First-principles data

Crystal  Space group  Theory  Mean interband ε2 from 800 to 2500 nm
CoRh₄Zn₂Ge  P4/mmm  r2SCAN  30